Computed values

When Li₂TeF₆ (P3̄1c, #163) is calculated with SevenNet-0 (machine-learned potential), the Voigt–Reuss–Hill shear modulus is 12.36 GPa, the VRH-averaged elastic modulus E is 33.23 GPa, the highest Γ-point phonon frequency of the simulation cell is 478.2 1/cm, the energy relative to the P3̄1m ordering with 67% unlike pairs is 46.60 meV/atom, the Poisson's ratio (Voigt–Reuss–Hill average) is 0.344 and the longitudinal sound velocity vl (polycrystalline) is 3.744 km s⁻¹. We ran PET-OMAD-S (machine-learned potential) on Ir₅Au (P4/mmm, #123) and found that its Voigt–Reuss–Hill shear modulus is 155.7 GPa, its VRH-averaged elastic modulus E is 399.2 GPa, its second-order elastic constant C11 is 594.8 GPa, its second-order elastic constant C12 is 154.3 GPa, its second-order elastic constant C13 is 206.0 GPa and its second-order elastic constant C33 is 442.1 GPa. When KNi2S2 (I4/mmm) is calculated with SevenNet-l3i5 (machine-learned potential), the Voigt–Reuss–Hill shear modulus is 7.07 GPa, the VRH-averaged elastic modulus E is 18.84 GPa, the second-order elastic constant C11 is 42.78 GPa, the second-order elastic constant C12 is 20.40 GPa, the second-order elastic constant C13 is 9.06 GPa and the second-order elastic constant C33 is 21.45 GPa. When KGdSSe (R3m, #160) is calculated with MACE-MPA-0 (machine-learned potential), the Voigt–Reuss–Hill shear modulus is 22.90 GPa, the VRH-averaged elastic modulus E is 56.42 GPa, the second-order elastic constant C11 is 76.92 GPa, the second-order elastic constant C12 is 18.75 GPa, the second-order elastic constant C13 is 17.78 GPa and the second-order elastic constant C33 is 56.35 GPa. We ran MACE-MPA-0 (machine-learned potential) on MgCoAl₄O₈ (F4̄3m, #216) and found that its Voigt–Reuss–Hill shear modulus is 93.28 GPa, its VRH-averaged elastic modulus E is 240.0 GPa, its second-order elastic constant C11 is 262.6 GPa, its second-order elastic constant C12 is 149.5 GPa, its second-order elastic constant C44 is 130.4 GPa and its Poisson's ratio (Voigt–Reuss–Hill average) is 0.286. When Lu₂SSe₂ (Immm, #71) is calculated with PET-OMat-S (machine-learned potential), the Voigt–Reuss–Hill shear modulus is 28.92 GPa, the VRH-averaged elastic modulus E is 71.82 GPa, the Poisson's ratio (Voigt–Reuss–Hill average) is 0.242, the longitudinal sound velocity vl (polycrystalline) is 3.524 km s⁻¹, the isotropic aggregate VS is 2.057 km s⁻¹ and the θD from the mean sound velocity is 228.6 K. When RuIrCo (Pmm2, #25) is calculated with PET-OMat-S (machine-learned potential), the Voigt–Reuss–Hill shear modulus is 161.2 GPa, the VRH-averaged elastic modulus E is 394.8 GPa, the Poisson's ratio (Voigt–Reuss–Hill average) is 0.225, the longitudinal sound velocity vl (polycrystalline) is 5.515 km s⁻¹, the isotropic aggregate VS is 3.286 km s⁻¹ and the θD from the mean sound velocity is 459.8 K. We ran DFT-PBEsol on CsNbO₃ (P4mm, #99) and found that its Voigt–Reuss–Hill shear modulus is 31.11 GPa, its VRH-averaged elastic modulus E is 81.15 GPa, its second-order elastic constant C11 is 148.3 GPa, its second-order elastic constant C12 is 95.82 GPa and its second-order elastic constant C13 is 46.03 GPa.